Calculations on a (110)-oriented surface of ordered Zr0.5Ti0.5N (No. 123) (4.4 Å film) with GGA-PBE (remark: doubtful: it includes the strain energy of another functional's geometry) yield a surface energy of 1.2 J m-2.
Calculations on InGa3AlP5 (R3m) with GGA-PBEsol yield an atomic volume of 21 Å³ per atom.
Calculations on a (11-20)-oriented surface of NbMoN2 (No. 156) (5.8 Å film) with r²SCAN yield a surface energy of 2.7 J m-2.
Calculations on a 2D form of 3R-GaSe (3 layers) with r2SCAN+D3(BJ) yield a cleavage energy of 0.3 J m-2.